| Formula | Symmetry | Case | Functional | Energy of formation [eV per atom] | experimental value |
|---|---|---|---|---|---|
| Li2SrTiO4 | I-42m | - | r2SCAN | -2.9 | - |
| Zr3Te | I-4 | - | PBEsol | -0.6 | - |
| orthorhombic BaSr4CaO6 | Pmmm | - | HSE06 | -2.7 | - |
| triclinic Na3LiTi2O6 | P1 | - | HSE06 | -2.6 | - |
| orthorhombic La4InAl3 | Amm2 | - | r2SCAN | -0.5 | - |
| hexagonal DyHgSn | P63/mmc | - | r2SCAN | -0.6 | - |
| TiNb2Re | Fm-3m | - | r2SCAN | -0.2 | - |
| orthorhombic SrMgPt | Pnma | - | r2SCAN | -0.8 | - |
| MoO3 | Pmc21 | - | r2SCAN | -2.1 | MoO3 (orthorhombic, Pnma): formation enthalpy = -745.17 kJ/mol (298.15 K, combustion calorimetry) |
| Na2ZnPb | Cmcm | - | r2SCAN+rVV10 | -0.1 | - |
| tetragonal HfGeTe | P4/nmm | - | r2SCAN | -0.7 | - |
| tetragonal silver(I) telluride | P4/nmm | non-spin-polarized | HSE06 | -0.1 | Ag2Te (P21/c): formation enthalpy = -37.2 kJ/mol, or -0.129 eV/atom (298 K) |
| orthorhombic CoSBr | Pmmn | - | r2SCAN+rVV10 | -0.5 | - |
| orthorhombic Ir5Zn2GeB2 | Pmmm | - | r2SCAN | -0.2 | - |
| SrICl | Pnma | - | r2SCAN | -2.4 | - |
| orthorhombic BaGa2Br5Cl | P212121 | - | r2SCAN+rVV10 | -1.5 | - |
| monoclinic Lu5Ir2 | C2/c | - | r2SCAN+rVV10 | -0.7 | - |
| monoclinic TlSeCl | P2 | - | r2SCAN+rVV10 | -0.8 | - |
| monoclinic Sr3GaSb3 | C2/m | - | r2SCAN | -1.0 | - |
| monoclinic CaAg3(CN)5 | Pm | - | r2SCAN | 0.2 | - |
| TaMoS4 | P-6m2 | - | r2SCAN | -1.1 | - |
| Ir2GaGe3 | P-4m2 | - | r2SCAN | -0.3 | - |
| Pd2Te | Cmcm | - | vdW-DF-cx | -0.2 | - |
| hexagonal LaAuSb | P-6m2 | - | r2SCAN | -1.1 | - |